Calculated properties

Within SCAN, Mg$_{2}$CdZnO$_{4}$ (P3m1) (remark: doubtful: it includes the strain energy of another functional's geometry) is found to have an enthalpy of formation of -2.15 eV/atom.